First-principles data

formula	space group	theory	CIE 1976 lightness	CIELAB red-green coordinate a*	CIELAB b*	CIELAB chroma C*
Y3Ag2In3	P-62m	DFT (r2SCAN)	76	3	4	5
Rh2Ta9S6	#189	DFT (r2SCAN)	75	3	1	4
Pd4Au3Sb	#139	DFT (r2SCAN)	81	-1	4	5
Ta5Tc3	#123	DFT (r2SCAN)	81	0.00	0.00	0.00